In–As bond cleavage in In(OH)₂(H₂O)-AsH₂ (a cluster model of InAs) by HCl in aqueous solution, via initial addition of the incoming ligand to the metal, 1 M etchant as a preformed complex, 3 added explicit waters
functional: PBE0-D3(BJ)/SMD//B3LYP-D4
remark: this method missed its lab check; includes the metal's uptake of water; the metal may hold too few waters
G(reactant complex) − G(separated reactants) at 25 °C: -51.8 kJ/mol
Gibbs free energy of the first transition state (In-Cl bond formation and In-O bond cleavage) relative to the separated reactants at 25 °C: -27.2 kJ/mol
Gibbs free energy of the second intermediate (bond intact, new non-water ligand on the metal) relative to the separated reactants at 25 °C: -13.3 kJ/mol
ΔG(separated reactants → product complex) at 25 °C: -6.1 kJ/mol

TaCl₅/Ta(110), clean surface, 0.81 intact molecules per nm²
functional: vdW-DF2
remark: at best metastable, as a reacted form is lower in r2SCAN+rVV10
shortest adsorbate Ta–surface Ta bond length: 2.78 Å

alpha-quartz GeO₂ (space group P3₁21), N_O-Y_Ge associate, charge 0, spin 1, about C1 symmetry, nucleus: O with 2 Ge at 1.73 to 1.74 Å, 2.78 Å from the atom with the most spin
functional: r2SCAN on HSE06 geometries
e²qQ/h for ¹⁷O: -7.42 MHz
atomic spin population (Voronoi partitioning): 0.018 electrons

H-covered Si₀.₅Ge₀.₅(100) surface (2×1, 1 H on each dimer atom), etch step (*Ge)(*Si)GeF2 + HF(g) + H2O(g) → (*Ge)GeF3 + *SiH + H2O(g) (HF breaking the Ge-Si back bond, with H2O as the proton's relay; once the site has reacted with 1 HF), at the Ge (initially F 1.75/1.77 Å, Si 2.39 Å, Ge 2.43 Å) where the 2.39 Å bond breaks, 1.22 nm² cell area
functional: transition-state theory on rev-vdW-DF2//r2SCAN+rVV10
remark: r2SCAN+rVV10 missed its lab check on barriers; a lower path may exist; one random arrangement of the alloy
decadic logarithm of the barrier-crossing rate constant in s⁻¹ from the adsorbed state at 25 °C: -17.1
decadic logarithm of the barrier-crossing rate constant in s⁻¹ from the adsorbed state at 250 °C: -5.0
decadic logarithm of the barrier-crossing rate constant in s⁻¹ from the adsorbed state at 600 °C: 1.5

iridium silicide (IrSi) (space group Pnma), rhodium diffusion via vacancies, Rh_Si + V_Si start, lowest-energy pair with Rh on the Ir site, axes b < a < c
functional: r²SCAN
remark: not checked against measurements; the host rearranges differently round the pair and the lone vacancy
solute–vacancy binding enthalpy at 0 K (positive when the pair is bound): 0.53 eV

intermetallic Ni₃Al (space group Pm3̄m), Pᵢ defect, at 1 bar P2, assuming no compound formation
functional: r²SCAN
remark: not checked against measurements; run without spin, though r2SCAN would give the crystal moments; beyond the dilute limit, so only a formal value
log₁₀ solubility of P (P/host atomic ratio) at 100 °C: 0.9

α-Al₂O₃ (space group R3̄c), Y_Al-Y_Al associate, most stable geometry for each charge state
functional: HSE
remark: the supercell may bias an open shell's anisotropy; not checked against measurements
lowest principal elastic dipole moment at charge +1 and E_F = E_v (positive sign: defect expands the lattice): 31.9 eV
intermediate principal value of the force dipole tensor (elastic dipole, positive for dilation of the crystal) in the +1 charge state, E_F at the valence band top: 42.9 eV
elastic dipole tensor, max. principal value (q = +1, E_F at VBM, > 0 for expansion): 48.6 eV

IrF₆(ads) → IrF₅(ads) + F(ads) on Ir(211) at a B precoverage of 3.7 nm⁻², A = 1.09 nm²
functional: harmonic transition-state theory on RPBE//rev-vdW-DF2
remark: may be too fast, as any rise to the separated fragments isn't counted; further bonds break past the saddle
log₁₀ of the forward rate constant k_f (s⁻¹) at 200 °C: 13.0
log₁₀ of the forward rate constant k_f (s⁻¹) at 300 °C: 13.1
log₁₀ of the forward rate constant k_f (s⁻¹) at 400 °C: 13.1
log10 of the reactive sticking probability at 300 °C: 0.0

clean Ru(0001), ordered monolayer of the sulfonic acid C10H5F17O3S (R-SO3H → RSO3* + ½ H2, R = 1H,1H,2H,2H-perfluorodecyl), 2.65 × 10¹⁴ molecules/cm², 1 per cell
functional: BEEF-vdW on rev-vdW-DF2 geometries
remark: this kind of calculation missed its lab check; such changes were mostly too negative
coating-induced work function change: -0.59 eV

W(110), with half a layer of O in threefold hollows (2×1), reaction MeOH → OMe* + H* (dissociative adsorption), 1.13 nm² cell
functional: r2SCAN+rVV10
transition-state Bader charge of the reacting W atom: 0.41 e
transition-state Bader charge of the reacting H atom: 0.64 e

wurtzite GaN with 4.17% Mg and 4.17% Ge on the cation sublattice, unstressed, one Ga₄₄Mg₂Ge₂N₄₈ SQS, uniform polarity inversion across the flat-layer hexagonal state
functional: r2SCAN+rVV10
V‡ per cation site: 22.17 Å^3
c/a ratio in the transition-state geometry: 1.412
theoretical electronic band gap (at the transition state): 1.81 eV

hydrolysis of the Zn–Se bond in the ZnSe cluster model Zn(OH)(H₂O)₂-SeH by H2O in aqueous solution, hydrolysis pathway, in pure water, 3 extra water molecules treated explicitly
functional: ωB97M-V/C-PCM//B3LYP-D4
remark: this method missed its lab check; the metal has fewer neighbors than in many solids, so may react far more easily than its film; the metal may hold too few waters; ωB97M-V's barriers on metals are below measured ones
Gibbs free energy barrier at 25 °C (largest rise from the reactants or any preceding minimum): 60.4 kJ/mol
decadic logarithm of the Eyring–Polanyi rate per bond in s⁻¹ at 25 °C in neat water: 2.2

Mo(110)/w-Al₀.₆₇Sc₀.₃₃N(0001)/Mo(110) capacitor in short circuit, 8 cation planes thick, ordered alloy with zigzag chains of the rarer cation, bcc Mo strained to fit the film, single domain, with Si in place of all the outermost cations at its top interface, polarized away from the top interface, planes counted from the interface that the polarization points away from
functional: r2SCAN+rVV10
remark: not checked against measurements; an interface reacted
avg. cation Bader charge, cation plane no. 1: 2.37 e
avg. cation Bader charge, cation plane no. 2: 2.22 e
avg. cation Bader charge, cation plane no. 3: 2.23 e
avg. cation Bader charge, cation plane no. 4: 2.22 e
avg. cation Bader charge, cation plane no. 5: 2.22 e
avg. cation Bader charge, cation plane no. 6: 2.22 e

clean InAs (110), reaction As(CH3)3(g) → As(CH3)2* + CH3* (dissociative adsorption; As(CH3)2 goes to the As atom and CH3 to the In atom) at two bonded surface atoms (bare In and bare As), surface supercell of 1.57 nm²
functional: r2SCAN+rVV10
transition-state Bader charge of the reacting In atom: 0.89 e
transition-state Bader charge of the reacting C atom: -0.34 e

a-Si₂N₂O (1.7 NH₂ nm⁻², 3.4 OH nm⁻², 3.4 NH nm⁻²), etch step (*NH)2(*O)Si(OH) + HCl(g) → (*NH)2(*O)SiCl + H2O(g) (HCl replacing OH), at the silicon atom that originally has 1.62 and 1.66 Å Si-O bonds and 1.70 and 1.73 Å Si-N bonds, losing the 1.62 Å bond, 1.18 nm² per cell
functional: transition-state theory on HSE06-D3(BJ)//r2SCAN+rVV10
remark: r2SCAN+rVV10 missed its lab check on barriers; its edge-sharing tetrahedra may be unusually reactive; one patch of a glass that a learned potential made; one site of one small amorphous model; the surface is metastable, as it has a lower form
log10 reaction rate (s⁻¹ per free site, from gas, 1 Torr, 250 °C): -6.8
log10 reaction rate (s⁻¹ per free site, from gas, 1 Torr, 600 °C): -2.9

low-cristobalite SiO₂ (101) facet terminated by single silanols at 4.9/nm², C atom (in a molecule with no bond to the surface; bonded to 3 H and N; one of 4 alike) of intact adsorbed W(NtBu)2(NMe2)2, areal coverage of 0.61 per square nanometer
functional: r2SCAN+rVV10
min. C-H bond distance: 1.09 Å
maximum C–H bond length: 1.10 Å
C-N bond distance: 1.46 Å
vertical distance above the highest heavy atom of the adsorbate-free surface: 1.5 Å

hydroxylated monoclinic HfO2(001), with 7.6 bridging OH per nm², then modified (OH replaced by Cl: 0.9 per nm²), recoil ejection of HfCl from the surface, one trajectory at a recoil energy of 18.21 eV, collective outward-normal kick to HfCl including bridging ligands, 5 Hf-O and 1 Cl-Hf surface bonds, Hf 1.80 Å below the highest atom, 1.06 nm² cell, 0 K, departing species defined as the kicked atoms and any ligands hanging on them, excluding any that split off
functional: r2SCAN molecular dynamics
remark: may be off, as the trajectory didn't conserve energy well
kinetic energy of the leaving fragment in the normal direction, t = 140.8 fs: 2.55 eV
kinetic energy of the leaving fragment in the normal direction, t = 172.3 fs: 2.57 eV
kinetic energy of the leaving fragment in the normal direction, t = 205.3 fs: 2.24 eV
kinetic energy of the leaving fragment in the normal direction, t = 242.83 fs: 1.75 eV
kinetic energy of the leaving fragment in the normal direction, t = 283.3 fs: 1.66 eV
kinetic energy of the leaving fragment in the normal direction, t = 322.3 fs: 1.73 eV

amorphous InGaZnO₄ with 6.9 OH/nm², band of the Ga-O stretch of OH bonded to Ga and W (mixed with the antisymmetric W-F stretch of F bonded to W; Ga-F stretch of F bonded to Ga and W; one mode per cell) at the reacting site before the step O-H* + O-WF5* → (O)2WF4* + HF (earlier: WF6 binds at O-H and loses F as HF), simulation cell of 1.2 nm²
functional: r2SCAN+rVV10
remark: such values missed their lab check in r2SCAN+rVV10; one small patch, and a learned potential made the glass
harmonic wavenumber: 588 1/cm

SiO2 on Si(001) (model 2), O atom (bonded to 2 Si at 1.61 Å with an angle of 128°; 2.3 Å from the defect's centre; 0.1 Å into the amorphous SiO2 from the interface) at a regular Si-Si bond with added Cl (charge 0; spin moment 1 μB; 1.0 Å into the Si from the interface) in a stack
functional: PBEsol ΔSCF on HSE06 geometries
remark: atoms' shifts narrowly missed their lab check; one small model of the interface; the named bond stays whole, and another breaks
O 1s core-level shift in the initial-state approximation, relative to the average for atoms inside the amorphous SiO₂ in the absence of the defect: 0.02 eV
O 1s CLS, screening part (ref. mean line inside defect-free a-SiO₂): -0.71 eV

bilayer of GaSe-type Ga2SSe (Se-Ga-Ga-S from the bottom) on HfS2 in AbC CaaC stacking, registry given bottom first, anions in caps, strained to a shared lattice constant a
functional: HSE06-D3(BJ) on r2SCAN+rVV10 geometries
remark: not checked against measurements; sensitive to the layer spacing, which this method didn't relax
energy relative to AbC AbbA stacking: 105.23 meV per unit cell

cation-codoped polar orthorhombic Hf₀.₅Zr₀.₅O₂ containing Ba (3.12% of cation sites) and W (3.12% of cation sites), unstressed, one Hf₁₅Zr₁₅BaWO₆₄ special quasi-random structure, single-domain, long axis labelled 1, positive 3 along the polarization relative to the fluorite parent phase
functional: r2SCAN+rVV10
remark: not checked against measurements
piezo coefficient d33: -3.2 pm/V
piezo coefficient d31: -6.3 pm/V
piezo coefficient d32: -1.5 pm/V
piezo coefficient d15: -4.0 pm/V
piezo coefficient d24: 8.5 pm/V
effective piezoelectric coefficient d33,f of a clamped film along c: -5.38 pm/V

a free-standing (-111) film of 6 cation layers cut from monoclinic (P21/c) ZrO2, with 2 H2O taken up on each face, doped with 2 Al for Zr and 1 O vacancy per 44 Å² cell, dopants in the second cation layer
functional: r2SCAN on r2SCAN+rVV10 geometries
remark: the same calculation in r2SCAN+rVV10 missed its lab check
ΔE_seg vs. mid-slab site (< 0 if segregation is favored): -0.373 eV per Al

clean GaAs (110), reaction AsH3(g) → AsH2* + H* (dissociative adsorption; AsH2 goes to the Ga atom and H to the Sb atom) at two bonded surface atoms (bare Ga and bare Sb), surface supercell of 1.35 nm²
functional: RPBE//r2SCAN+rVV10
remark: not checked against measurements
pre-reaction adsorption energy, negative when bound: -0.03 eV
ΔE_rxn from the separated reactants to the product: 0.50 eV
reaction energy at the most stable site found, from separated reactants to product: 0.07 eV

AlCpI2 adsorbed on Al-terminated Ni2Al3(10-11)
functional: rev-vdW-DF2
remark: an adsorbate's ring lies on the surface, and has nearly left its metal; some starts fell apart, so it may be short-lived
shortest bond from adsorbate Al to surface Al: 2.51 Å
d(C_ads–Al_surf), shortest: 2.13 Å
d(I_ads–Al_surf), shortest: 2.85 Å
d_max(C-C) within the adsorbate: 1.57 Å
intra-adsorbate Al–C bond length: 1.98 Å
intra-adsorbate Al–I bond length: 2.71 Å

CH3C(CH3)O adsorbed on Pt(111)
functional: r2SCAN+rVV10//rev-vdW-DF2
remark: the same calculation in rev-vdW-DF2 missed its lab check on binding energies
harmonic ΔG_ads at 200 °C, 10 Pa: 0.37 eV
harmonic ΔG_ads at 300 °C, 10 Pa: 0.62 eV
harmonic ΔG_ads at 400 °C, 10 Pa: 0.87 eV

homogeneous gas reaction in which Co(CO)₃ oxidatively adds CH₄ to afford CoH(CH₃)(CO)₃
functional: PBE0-D3(BJ)//ωB97X-D3(BJ)
remark: the same calculation in ωB97M-V missed its lab check on activation energies
298 K activation enthalpy for the doublet channel measured from the separated-reactant asymptote: 85.1 kJ/mol

near-interface Ge dangling-bond defect backed by one Ge and two Si at SiO₂ on relaxed Si₀.₅Ge₀.₅(001), Si₀.₅Ge₀.₅ side of interface 2, d = 0.6 Å
functional: HSE
remark: one site in one model; shallow levels aren't counted
energetically favoured charge state with E_F at the top of the Si₀.₅Ge₀.₅ valence band: 0.00 e
lowest-energy charge state with the Fermi level at the Si₀.₅Ge₀.₅ CBM: -1 e

amorphous In-Zn oxide (In:Zn = 2:1), O atom (neighbours Zn at 2.00 Å (which has 4 O), In at 2.07 Å (6 O), In at 2.15 Å (6 O), Zn at 2.16 Å (5 O)), defect-free, quenched sample 8, 1 eV broadening, energy scale calibrated to ZnO's measured peak
functional: r2SCAN with a full core hole
remark: such values missed their lab check; a learned potential made the glass
O K-edge XANES onset energy at σ = 0.25 Mb: 531.53 eV
O K-edge absorption centroid position in the 528–548 eV window: 538.46 eV
X-ray absorption peak energy E_p (O K edge, 1st of 3 peaks): 533.8 eV
absorption peak position E_peak at the O K edge (peak 2 of 3): 538.6 eV
energy of the 3rd of 3 peaks in the O K-edge XAS spectrum: 545.5 eV

the reaction Al(CH3)3* → Al(CH3)2* + CH3* on Al-terminated γ-TiAl(110) precovered with 6.6 I per nm², 1.37 nm² cell
functional: harmonic transition-state theory on rev-vdW-DF2
remark: this method missed its lab check on clean surfaces' barriers; the surface itself rearranges; the saddle has no imaginary mode on a rigid slab; the layer rearranges into a higher form than its reference, and a lower one may exist; may include a further rebuilding of the surface; getting through the layer probably has a higher barrier; may be too fast, as any rise to the separated fragments isn't counted
log₁₀ of the forward rate constant k_f (s⁻¹) at 200 °C: -9.1
log₁₀ of the forward rate constant k_f (s⁻¹) at 300 °C: -5.9
log₁₀ of the forward rate constant k_f (s⁻¹) at 400 °C: -3.7

reconstructed C54 TiSi₂(001) slab with 7.7 I per nm² adsorbed, cell area 1.57 nm²
functional: r2SCAN+rVV10
remark: a rebuilt layer, which a real surface needn't reach; from a provisional projection
average ICOHP of the I-Ti bonds for added I coordinated to 1 Ti: -2.95 eV
⟨ICOBI⟩(I–Ti), added I, CN_Ti = 1: 0.73

wurtzite AlN, O_N-O_N associate, charge -1, spin 1/2, about C1 symmetry, nucleus: Al with 4 N at 1.87 to 1.90 Å, 3.2 Å from the atom with the most spin
functional: HSE
remark: this charge is never the stable one; the isotropic part lacks core polarization
isotropic hyperfine parameter a for ²⁷Al: 28.3 MHz
²⁷Al anisotropic hyperfine constant b (A∥ = a + 2b): 1.48 MHz

(110)-oriented silicon with hydrogen surface termination outside the reaction site, band of the Si-H stretch of SiH bonded to three Si (2 modes per cell) beside the reacting site before the step Ge2H6(g) → GeH3* + GeH3* (at two bonded surface atoms (bare Ge and bare Ge)), simulation cell of 1.3 nm²
functional: GGA-PBEsol
remark: not checked against measurements; rough, from few k-points
IR intensity per cell summed over both in-plane directions: 160 km/mol